When a surface Ru atom (bonded to 6 Al and 4 Ru, and to O and C of the adsorbate; 0.1 Å above the adsorbate-free surface's top heavy atom; one of 4 alike) beside intact adsorbed Cr(CO)6 on bare, unpassivated (110) RuAl (surface coverage 1.00 nm⁻²) is calculated with r²SCAN+rVV10 (remark: at best metastable, as a reacted form is lower), the shortest bond length Ru-Al is 2.55 Å, the longest bond length Ru-Al is 2.66 Å, the shortest bond length Ru-Ru is 2.92 Å, the longest bond length Ru-Ru is 3.06 Å, the bond length Ru-O (to the adsorbate) is 2.18 Å and the bond length Ru-C (to the adsorbate) is 2.22 Å.